Simulation summary

Crystal & Case & Method & Remark & Thermodynamic energy threshold E$_{thr}$ at 0 K [eV] \\
\hline
TaCl$_{2}$⁺ formation from gas-phase TaFCl$_{2}$ (e⁻ + TaFCl$_{2}$ → TaCl$_{2}$⁺ + F + 2e⁻) & - & CCSD(T)//ωB97X-D3(BJ) & not checked against measurements; a ground state's spin is unsure & 14.24 \\
the gas-phase dissociative electron attachment e⁻ + IrFCl → IrCl⁻ + F & - & B2GP-PLYP-D3(BJ)//ωB97X-D3(BJ) & not checked against measurements; a ground state's spin is unsure & 2.71 \\
H atom elimination from GeH$_{3}$(SiH$_{3}$) upon gas-phase electron capture to leave the GeH$_{2}$(SiH$_{3}$)⁻ anion & - & B2GP-PLYP-D3(BJ)//ωB97X-D3(BJ) & not checked against measurements & 1.51 \\
Cl atom elimination from SiCl(OSiH$_{3}$) upon gas-phase electron capture to leave the Si(OSiH$_{3}$)⁻ anion & - & CCSD(T)//ωB97X-D3(BJ) & not checked against measurements & 3.86 \\
the gas-phase ion-pair formation e⁻ + AlMe2(iPr) → AlMe(iPr)⁺ + CH3⁻ + e⁻ & - & B2GP-PLYP-D3(BJ)//ωB97X-D3(BJ) & not checked against measurements & 9.47 \\
gas-phase dissociative ionization e⁻ + WEtF5 → WF5 + C2H5⁺ + 2 e⁻ & - & ωB97M-V//ωB97X-D3(BJ) & not checked against measurements & 9.84 \\
the gas-phase dissociative ionization e⁻ + Ir(C4H6) → Ir⁺ + 1,3-C4H6 + 2 e⁻ & ligand: butadiene & PBE0-D3(BJ)//ωB97X-D3(BJ) & not checked against measurements; includes a large, rough spin-orbit shift; a ground state's spin is unsure & 11.12 \\
gas-phase dissociative ionization e⁻ + ZrCpBr3 → ZrBr3 + Cp⁺ + 2 e⁻ & - & PBE0-D3(BJ)//ωB97X-D3(BJ) & not checked against measurements & 12.46 \\
gas-phase ion-pair formation e⁻ + nPrNH2 → nPr⁺ (rearranged) + NH2⁻ + e⁻ & parent molecule: propylamine & ωB97M-V//ωB97X-D3(BJ) & not checked against measurements & 10.02 \\
gas-phase dissociative electron attachment e⁻ + SbCl2(OMe) → SbCl(OMe)⁻ + Cl & - & B2GP-PLYP-D3(BJ)//ωB97X-D3(BJ) & not checked against measurements & 2.06 \\
gas-phase dissociative ionization e⁻ + Pt(PMe3) → Pt⁺ + PMe3 + 2 e⁻ & - & ωB97M-V//ωB97X-D3(BJ) & not checked against measurements; unsure, as CCSD(T) disagrees; includes a large, rough spin-orbit shift & 11.54 \\
gas-phase dissociative ionization e⁻ + TiEt → Ti⁺ + C2H5 + 2 e⁻ & - & B2GP-PLYP-D3(BJ)//ωB97X-D3(BJ) & not checked against measurements & 8.56 \\